Computed values

| crystal | symmetry | system | functional | remark | result | measured |
|---|---|---|---|---|---|---|
| CrAu7Bi | Cm | - | DFT (r2SCAN) | - | volume per atom 18.9 Å^3/atom | - |
| Ti2Co3CuAl2 | Pn-3m, cubic | - | DFT (r2SCAN) | - | compression modulus 158 GPa | - |
| LaMn2SnBi5 | P3m1, trigonal | - | r2SCAN+rVV10 | - | ΔH_f -0.26 eV atom⁻¹ | - |
| MgBeTe2 | I-42d, tetragonal | - | r2SCAN+rVV10 | - | volume per atom 27.4 Å^3/atom | - |
| MnBi (manganese bismuthide) | P4/mmm, tetragonal | - | DFT (r2SCAN) | - | ρ_calc 9.45 g/cm3; ΔE vs. competing phases 243 meV atom⁻¹; crystal binding energy relative to isolated atoms 2.56 eV atom⁻¹; total DOS at the Fermi energy 0.52 per eV per atom | MnBi (hexagonal, P63/mmc): density = 8.8 g/cm³ |
| HBO2 | P212121 | (001) surface | r2SCAN+rVV10 | - | surface energy σ 0.50 J/m2 | - |
| Fe7Al | Im-3m | - | DFT (r2SCAN) | - | volume per atom 11.9 Å^3/atom | - |
| MgNi5As4 | P21/m | - | r2SCAN+rVV10 | - | volume per atom 14.1 Å^3/atom | - |
| Ni3ZnAs2 | P6/mmm | - | DFT (r2SCAN) | - | ρ_calc 7.67 g/cm3; ΔE vs. competing phases 117 meV atom⁻¹; crystal binding energy relative to isolated atoms 3.70 eV atom⁻¹; total DOS at the Fermi energy 0.54 per eV per atom | - |
| Fe4VSe5 | P21/c, monoclinic | - | r2SCAN+rVV10 | the magnetic order is undecided | net spin moment 0.00 μB/atom | - |
| Mn3Pd | Pm-3n, cubic | (221)-oriented surface | DFT (r2SCAN) | - | surface energy σ 1.66 J/m2 | - |
| ordered W0.5Mo0.5O3 | P21/c, monoclinic | - | r2SCAN+U | - | volume per atom 13.3 Å^3/atom | - |